Calculations on a Zn atom (with a share of the trapped electrons; neighbours O at 1.97, 2.04 and 2.10 Å; nearest metal Zn at 2.58 Å; 1.64 Å from the defect) at an O vacancy with one H 2.2 Å away (charge -1; as H on metal; the missing O was bonded to 4 Zn; the metals nearest to the vacant site are Zn at 1.6 Å, Zn at 1.6 Å, Zn at 1.9 Å, Zn at 2.3 Å and Zn at 3.4 Å) in amorphous In-Zn-O with In:Zn = 1:5 with r2SCAN ΔSCF (remark: not checked against measurements; a learned potential made the glass; it may ionize in a larger cell; metals trap two of the electrons, and in HSE06 such forms are almost never as stable as charge +1; without the cell's charged background, about 0.2 eV higher per unit of positive charge) yield a Zn 2p core-level binding energy shift relative to the Zn average in the defect-free film of -0.09 eV.